DFT (PBE) predicts that a carbon atom occupying a nitrogen lattice site (site 1 of 4) in hafnium zirconium nitride Hf5ZrN6 (P2/m) (8.33% C substitution) has a density of electronic states g(E) within roughly 0.4 eV on either side of the Fermi level of 0.287 states/eV per atom.
PW91 gives normal spinel zinc ferrite (remark: not the ground state) a density of electronic states g(E) within roughly 0.4 eV on either side of the Fermi level of 0.610 states/eV per atom, a spin polarization near E_F of 0.63 % and a largest atomic spin magnetic moment of 3.904 μB. In experiments on it, the ordered moment is 4 μB (spinel, for Fe, extrapolated to 0 K).
PW91 gives O3-NaTiO2 a density of electronic states g(E) within roughly 0.4 eV on either side of the Fermi level of 0.461 states/eV per atom, a spin polarization near E_F of 28.97 % and a largest atomic spin magnetic moment of 0.520 μB.
DFT (PBEsol) gives a gallium atom occupying a silicon lattice site in sodium aluminum silicide NaAlSi (P4/nmm) (1 in every 8 substituted) a density of electronic states g(E) within roughly 0.4 eV on either side of the Fermi level of 0.192 states/eV per atom.